| compound | symmetry | case | functional | result |
|---|---|---|---|---|
| Cr2SiO4 | Fddd | transition: Néel | HSE06 fit to orders, Monte Carlo | Néel point from a fit to magnetic orders with the HSE06 hybrid functional 95 K |
| N1 Sc2 Sn1 | P6<sub>3</sub>/mmc, no. 194 | - | HSE06 | theoretical band gap 0.00 eV |